Compound; System; Method; Remark; Result
layered hexagonal (held flat) GaN with In on 8.33% of the cation sites; clamped to the wurtzite phase's (0001) plane at -2% biaxial strain, one quasi-random Ga44In4N48 cell; LDA; not checked against measurements; "unit-cell edge length a 3.118 Å; c-axis lattice constant 5.547 Å"
zb-AlN:Mg,Ge with Mg on 12.5% and Ge on 12.5% of cation sites; σ = 0, single SQS configuration, Al36Mg6Ge6N48; r2SCAN; not checked against measurements; unit-cell edge length a 4.415 Å
Sr/Hf co-substituted GaN in the layered hexagonal phase, kept flat, with cation-site fractions of 8.33% and 8.33%, respectively; σ = 0, single SQS configuration, Ga40Sr4Hf4N48; r2SCAN; not checked against measurements; "unit-cell edge length a 3.418 Å; c-axis lattice constant 4.781 Å"
anatase TiO2 with 1 Dy for Ti and 1 F for O in 16 formula units; lowest arrangement found, stress-free, space group P1, the ideal anatase cell's axes a ≤ b; LDA; "not checked against measurements; functionals give different space groups"; "unit-cell edge length a 3.746 Å; cell length b 3.764 Å; c lattice parameter 9.702 Å; V/f.u. 34.20 Å3; largest departure of a unit-cell angle from 90° 0.2 deg"
zinc blende AlN with Mg on 16.7% of the cation sites and Sn on 16.7% of the cation sites; stress-free, one quasi-random Al32Mg8Sn8N48 cell; r2SCAN; not checked against measurements; unit-cell edge length a 4.514 Å
perovskite NaTaO3; (110) film at +2% biaxial strain, space group Pna21, pseudocubic axes a ≤ b; PBEsol; not checked against measurements; "unit-cell edge length a 3.904 Å; cell length b 3.904 Å; c lattice parameter 3.968 Å; V/f.u. 60.44 Å3; ⟨B–X–B⟩ angle (B = octahedral cation, X = bridging anion) 160.6 deg; largest departure of a unit-cell angle from 90° 1.9 deg"
wurtzite ZnO with Co on 25% of the cation sites; stress-free, one quasi-random Zn36Co12O48 cell; r2SCAN+rVV10; "not checked against measurements; an electronic state is unsure"; "unit-cell edge length a 3.226 Å; c-axis lattice constant 5.194 Å"
polar orthorhombic (Pca21) HfO2 with Ca on 6.25% of the cation sites and Nb on 12.5% of the cation sites; stress-free, one quasi-random Hf26Nb4Ca2O64 cell; LDA; not checked against measurements; "unit-cell edge length a 5.179 Å; b-axis length 4.973 Å; c-axis lattice constant 5.016 Å"
TiO2 (anatase, 16 f.u.) with Ti partially replaced by 2 In and 1 Mo; most stable of the configurations tested, unstressed, C2 space group, axes in the ideal anatase setting with a ≤ b; r2SCAN+rVV10; not checked against measurements; "unit-cell edge length a 3.802 Å; cell length b 3.802 Å; c lattice parameter 9.792 Å; V/f.u. 35.38 Å3; largest departure of a unit-cell angle from 90° 0.1 deg"
rock salt Zn0.67Mg0.33O with Se on 4.17% of the anion sites; σ = 0, single SQS configuration, Zn32Mg16O46Se2; r2SCAN; not checked against measurements; unit-cell edge length a 4.306 Å
wurtzite GaN with 18.8% Ca on the cation sublattice compensated by V_N on 6.25% of N sites; σ = 0, single SQS configuration, Ga39Ca9N45; PBEsol; not checked against measurements; "unit-cell edge length a 3.283 Å; c-axis lattice constant 5.283 Å"
Mg/Zr co-substituted AlN in the layered hexagonal phase, kept flat, with cation-site fractions of 16.7% and 16.7%, respectively; εxx = εyy = -1% referred to the wurtzite phase's (0001) plane, one SQS realization, Al32Mg8Zr8N48; LDA; not checked against measurements; "unit-cell edge length a 3.194 Å; c-axis lattice constant 4.524 Å"
GaN in the flat-layer P6_3/mmc-type hexagonal structure (planarity imposed), 33.3% of cation sites occupied by Gd; εxx = εyy = -1% referred to the wurtzite phase's (0001) plane, one SQS realization, Ga32Gd16N48; PBEsol; not checked against measurements; "unit-cell edge length a 3.371 Å; c-axis lattice constant 5.525 Å"
Zn/Si co-substituted AlN in the layered hexagonal phase, kept flat, with cation-site fractions of 16.7% and 16.7%, respectively; εxx = εyy = -2% referred to the wurtzite phase's (0001) plane, one SQS realization, Al32Zn8Si8N48; r2SCAN+rVV10; not checked against measurements; "unit-cell edge length a 3.036 Å; c-axis lattice constant 4.934 Å"
phosphorus-substituted Al0.67Sc0.33N in the layered hexagonal structure held planar, with 4.17% of anion sites occupied by P; σ = 0, single SQS configuration, Al32Sc16P2N46; r2SCAN; not checked against measurements; "unit-cell edge length a 3.479 Å; c-axis lattice constant 4.300 Å"
rock-salt ZnO co-doped with 25 at.% Li and 25 at.% Al (cation basis); σ = 0, single SQS configuration, Zn24Li12Al12O48; LDA; not checked against measurements; unit-cell edge length a 4.106 Å
layered hexagonal (held flat) Al0.67Sc0.33N with Si on 4.17% of the cation sites and C on 4.17% of the anion sites; stress-free, one quasi-random Al30Sc16Si2C2N46 cell; r2SCAN; not checked against measurements; "unit-cell edge length a 3.423 Å; c-axis lattice constant 4.321 Å"
phosphorus-substituted AlN in the layered hexagonal structure held planar, with 4.17% of anion sites occupied by P; Al48P2N46 supercell, cell shape and volume relaxed to zero stress; LDA; not checked against measurements; "unit-cell edge length a 3.299 Å; c-axis lattice constant 4.201 Å"
Zn/Zr co-substituted GaN in the layered hexagonal phase, kept flat, with cation-site fractions of 8.33% and 8.33%, respectively; εxx = εyy = -2% referred to the wurtzite phase's (0001) plane, one SQS realization, Ga40Zn4Zr4N48; r2SCAN; not checked against measurements; "unit-cell edge length a 3.166 Å; c-axis lattice constant 5.339 Å"
rutile cell of 16 TiO2 formula units with substitution of 1 V for Ti and 1 N for O; space group Cm, lowest-energy configuration sampled, fully relaxed at zero pressure, a ≤ b in the parent rutile frame; LDA; not checked against measurements; "unit-cell edge length a 4.554 Å; cell length b 4.554 Å; c lattice parameter 2.916 Å; V/f.u. 30.24 Å3; largest departure of a unit-cell angle from 90° 0.3 deg"
anatase TiO2 with 2 Y for Ti and 1 Mo for Ti in 16 formula units; lowest arrangement found, stress-free, space group P1, the ideal anatase cell's axes a ≤ b; LDA; not checked against measurements; "unit-cell edge length a 3.771 Å; cell length b 3.794 Å; c lattice parameter 9.853 Å; V/f.u. 35.24 Å3; largest departure of a unit-cell angle from 90° 0.3 deg"
zb-GaN:Li,Si with Li on 2.08% and Si on 4.17% of cation sites; σ = 0, single SQS configuration, Ga45Si2LiN48; r2SCAN; not checked against measurements; unit-cell edge length a 4.486 Å
polar orthorhombic (Pca21) ZrO2 with Al on 12.5% of the cation sites and compensating vacancies on 3.12% of the O sites, with the dopants clustered on neighbouring sites; stress-free, Zr28Al4O62 cell; PBEsol; not checked against measurements; "unit-cell edge length a 5.227 Å; b-axis length 5.002 Å; c-axis lattice constant 5.036 Å"
Mg/Ge co-substituted AlN in the layered hexagonal phase, kept flat, with cation-site fractions of 8.33% and 8.33%, respectively; σ = 0, single SQS configuration, Al40Mg4Ge4N48; r2SCAN+rVV10; not checked against measurements; "unit-cell edge length a 3.310 Å; c-axis lattice constant 4.178 Å"
layered hexagonal (held flat) AlN with Mg on 16.7% of the cation sites and Ti on 16.7% of the cation sites; clamped to the wurtzite phase's (0001) plane at -2% biaxial strain, one quasi-random Al32Mg8Ti8N48 cell; LDA; not checked against measurements; "unit-cell edge length a 3.105 Å; c-axis lattice constant 4.439 Å"
Pca2₁ HfO2 with 6.25% Ba on cation sites, compensated by vacancies on 3.12% of O sites; (111) growth plane, 0% biaxial strain, disorder represented by a single quasi-random Hf30Ba2O62 supercell; r2SCAN+rVV10; not checked against measurements; "unit-cell edge length a 5.280 Å; b-axis length 5.011 Å; c-axis lattice constant 5.101 Å"
wurtzite Zn0.67Mg0.33O doped with 4.17% Be on the cation sites; σ = 0, single SQS configuration, Zn30Mg16Be2O48; r2SCAN; not checked against measurements; "unit-cell edge length a 3.224 Å; c-axis lattice constant 5.137 Å"
layered hexagonal (held flat) GaN with Zn on 8.33% of the cation sites and Ti on 8.33% of the cation sites; clamped to the wurtzite phase's (0001) plane at 0% biaxial strain, one quasi-random Ga40Zn4Ti4N48 cell; r2SCAN; not checked against measurements; "unit-cell edge length a 3.203 Å; c-axis lattice constant 5.002 Å"
La- and H-doped o-HfO2 (Pca2₁), La on 6.25% of cation sites and H on 3.12% of anion sites; σ = 0, single SQS configuration, Hf30La2O62H2; r2SCAN; not checked against measurements; "unit-cell edge length a 5.274 Å; b-axis length 5.061 Å; c-axis lattice constant 5.097 Å"
zb-AlN:Be,Si with Be on 4.17% and Si on 4.17% of cation sites; σ = 0, single SQS configuration, Al44Be2Si2N48; r2SCAN; not checked against measurements; unit-cell edge length a 4.348 Å
rock-salt Al0.67Sc0.33N co-doped with 2.08 at.% Zn and 2.08 at.% Hf (cation basis); σ = 0, single SQS configuration, Al30Sc16HfZnN48; r2SCAN; not checked against measurements; unit-cell edge length a 4.238 Å
rock salt Zn0.67Mg0.33O with Se on 8.33% of the anion sites; stress-free, one quasi-random Zn32Mg16O44Se4 cell; LDA; not checked against measurements; unit-cell edge length a 4.326 Å